Calculated properties

AgMg$_{2}$InS$_{4}$ (No. 8) / AMSET (r²SCAN's bands fitted to HSE06's, with spin-orbit coupling) / μ$_{p}$ from AMSET at 300 K and 10¹⁹ holes/cm³: 10 cm²/(V s) / Fröhlich scattering rate for holes in the pristine material at 300 K: 146.3 per ps / fraction of hole scattering due to polar phonons in the pure crystal at 300 K: 82 %